{"compound": "aqueous [B(OH)3]", "system": "trigonal planar, singlet", "method": "ωB97M-V/SMD//B3LYP-D4 with no outer waters", "IAO partial charge of B [e]": 1.02, "mean IAO charge of the hydroxo ligands [e]": -0.34, "highest IAO charge on any H atom [e]": 0.425}
{"compound": "[B(C3H2O4)(OH)2]⁻ anion in water", "system": "tetrahedral, singlet, ligand bound by 2 carboxyl O; ligand, in any protonation state: malonate", "method": "ωB97M-V/SMD//B3LYP-D4 with no outer waters", "IAO partial charge of B [e]": 0.91, "intrinsic atomic orbital charge on the malonate ligand [e]": -1.09, "mean IAO charge of the hydroxo ligands [e]": -0.41, "highest IAO charge on any H atom [e]": 0.400}
{"compound": "[B(HPO4)(OH)2]⁻ anion in water", "system": "trigonal planar, singlet, ligand bound by 1 phosphoryl O, protonated at phosphoryl O; ligand, in any protonation state: phosphate", "method": "ωB97M-V/SMD//B3LYP-D4 with no outer waters", "IAO partial charge of B [e]": 0.98, "intrinsic atomic orbital (IAO) charge of the HPO4 ligand [e]": -1.30, "mean IAO charge of the hydroxo ligands [e]": -0.34, "highest IAO charge on any H atom [e]": 0.428}
{"compound": "[B(C4H4O6)(OH)] species in an aqueous medium", "system": "trigonal planar, singlet, ligand bound by 2 alcohol O, protonated at carboxyl O ×2; ligand, in any protonation state: L-tartrate", "method": "ωB97M-V/SMD//B3LYP-D4 with no outer waters", "IAO partial charge of B [e]": 0.98, "intrinsic atomic orbital charge on the L-tartrate ligand [e]": -0.70, "IAO partial charge of the OH ligand [e]": -0.28, "highest IAO charge on any H atom [e]": 0.437}
{"compound": "[BOF2(OH)]²⁻ anion in water", "system": "T-4 geometry, singlet spin state", "method": "ωB97M-V/SMD//B3LYP-D4 with no outer waters", "IAO partial charge of B [e]": 0.90, "IAO charge per coordinated F (avg.) [e]": -0.61, "IAO partial charge of the OH ligand [e]": -0.51, "intrinsic atomic orbital (IAO) partial charge of the oxo ligand [e]": -1.18, "highest IAO charge on any H atom [e]": 0.376}
{"compound": "aqueous [B(C2H3O2)(OH)3]⁻", "system": "tetrahedral, singlet, ligand bound by 1 carboxyl O; ligand, in any protonation state: acetate", "method": "ωB97M-V/SMD//B3LYP-D4 with no outer waters", "IAO partial charge of B [e]": 0.90, "intrinsic atomic orbital charge on the acetate ligand [e]": -0.56, "mean IAO charge of the hydroxo ligands [e]": -0.45, "highest IAO charge on any H atom [e]": 0.390}